crystal & symmetry & method & vibrational Helmholtz free energy at 50 K [meV per atom] & vibrational Helmholtz free energy at 100 K [meV per atom] & vibrational Helmholtz free energy at 200 K [meV per atom] & vibrational Helmholtz free energy at 298 K [meV per atom] & vibrational Helmholtz free energy at 600 K [meV per atom] & vibrational Helmholtz free energy at 1000 K [meV per atom] \\
\hline
RbPbPS$_{4}$ & P2$_{1}$2$_{1}$2$_{1}$, orthorhombic & r2SCAN+rVV10 & 36 & 31 & 8 & -25 & -166 & -412 \\
SrAg$_{2}$SnSe$_{2}$S$_{2}$ & C2, monoclinic & r2SCAN+rVV10 & 24 & 16 & -11 & -49 & -211 & -484 \\
MgMnMo$_{2}$N$_{4}$ & P2/c, monoclinic & r2SCAN meta-GGA & 77 & 77 & 71 & 59 & -11 & -158 \\
LiSrP & P6$_{3}$/mmc, hexagonal & r2SCAN meta-GGA & 41 & 38 & 22 & -3 & -122 & -337 \\
Ni$_{2}$GaSe$_{2}$S & Cc, monoclinic & r2SCAN meta-GGA & 34 & 30 & 11 & -18 & -148 & -381 \\
Cs3Cr2Cl9 & P63/mmc & r2SCAN+U+rVV10 & 29 & 23 & 0.0 & -34 & -180 & -434 \\
Ba$_{3}$La$_{2}$(CO$_{3}$)$_{5}$F$_{2}$ & C2/m, monoclinic & r2SCAN meta-GGA & 92 & 90 & 78 & 59 & -30 & -199 \\
ZnVO$_{3}$ & Cmcm, orthorhombic & r2SCAN+U & 69 & 68 & 58 & 41 & -46 & -216 \\
CuInSe$_{2}$ & I$\bar{4}$2m, tetragonal & r2SCAN+rVV10 & 24 & 17 & -10 & -47 & -206 & -477 \\
CuMoF$_{6}$ & P$\bar{1}$, triclinic & r2SCAN+U & 52 & 50 & 37 & 16 & -88 & -283 \\
Sc$_{2}$TiVO$_{6}$ & R3, rhombohedral & r2SCAN+U & 69 & 68 & 62 & 49 & -27 & -184 \\
SiO2 & I-43m & r2SCAN meta-GGA & 105 & 104 & 97 & 85 & 19 & -117 \\
MgCd$_{2}$O$_{3}$ & Cc, monoclinic & r2SCAN meta-GGA & 56 & 53 & 40 & 19 & -83 & -275 \\
Ba$_{4}$SnSb$_{4}$ & P4$_{2}$/nmc, tetragonal & r2SCAN+rVV10 & 14 & 5 & -29 & -74 & -259 & -564 \\
Na2SrP4O12 & P4/nbm & r2SCAN meta-GGA & 91 & 90 & 81 & 67 & -10 & -162 \\
KInBr$_{3}$ & P$\bar{3}$, trigonal & r2SCAN+rVV10 & 16 & 7 & -26 & -70 & -251 & -551 \\
Tb3NS3 & Pnma & r2SCAN meta-GGA & 40 & 36 & 20 & -7 & -130 & -351 \\
CdBeTe2 & Pmc21 & r2SCAN+rVV10 & 33 & 27 & 4 & -30 & -174 & -424 \\
Rb3Co(CN)6 & P21/c & r2SCAN meta-GGA & 92 & 87 & 71 & 47 & -61 & -255 \\
SrCaF4 & R-3m & r2SCAN meta-GGA & 44 & 42 & 30 & 8 & -99 & -300 \\
Bi$_{3}$SbTe$_{6}$ & R$\bar{3}$m, rhombohedral & r2SCAN+rVV10 & 13 & 4 & -31 & -78 & -265 & -575 \\
Rb$_{2}$Th$_{2}$S$_{5}$ & Cmce, orthorhombic & r2SCAN+rVV10 & 29 & 24 & 2 & -31 & -175 & -425 \\
1T-HfTe2 & P-3m1 & r2SCAN+rVV10 & 18 & 11 & -17 & -58 & -226 & -509 \\
β-MoGe2 & I4/mmm & r2SCAN meta-GGA & 35 & 33 & 18 & -7 & -127 & -345 \\